Calculated properties

cubic IrSbTe (P2_13, No. 198), mobile electrons by HSE06 + spin-orbit coupling -> Seebeck coefficient at 300 K (doping 1e+18 per cm³) -468 μV/K, Seebeck coefficient at 300 K (doping 1e+19 per cm³) -274 μV/K, Seebeck coefficient at 300 K (doping 1e+20 per cm³) -111 μV/K, Seebeck coefficient at 300 K (doping 1e+21 per cm³) -45 μV/K
tetragonal V2SrF12 (P-4m2, No. 115), holes by r²SCAN + spin-orbit coupling (remark: The holes are so heavy that they may hop rather than move in bands, which the calculation assumes) -> highest power factor over relaxation time (300 K) 3.0 ×10¹⁰ W/(m K² s), highest power factor over relaxation time (600 K) 4.7 ×10¹⁰ W/(m K² s), highest power factor over relaxation time (900 K) 7.6 ×10¹⁰ W/(m K² s)